bare monoclinic HfO2(001), surface Hf atom (bonded to 6 O, and to F of the adsorbate; 1.1 Å below the adsorbate-free surface's top heavy atom; Hf-O 1.97 to 2.62 Å, Hf-adsorbate F 2.16 Å) beside reacted hexafluorobutadiene (split into C4F4 (on Hf and O) and 2 × F (on Hf)), coverage 0.95 per nm² by PBEsol ΔSCF on r2SCAN+rVV10 geometries (remark: its lab check passed, but had no case like this; the surface is metastable, as it has a lower form; its calibration, in a metal, may not carry over; other products may be lower; less sure for a transition metal in a compound) => Hf 4f7/2 binding energy (referenced to the vacuum level of the adsorbate-free surface, calibrated to one measured line) 21.49 eV